First-principles data

When one Ar atom in a-Ga$_{2}$O$_{3}$ (energetically preferred site in one glass model, centered 2.38 Å from the nearest atom of the unperturbed network, closest approach Ar–O at 2.64 Å) is calculated with r²SCAN+rVV10 (remark: not checked against measurements; a learned potential made the glass), the solution energy (relative to the free gas, negative if bound) is 0.72 eV and the zero-point energy correction to the solution energy is 0.03 eV.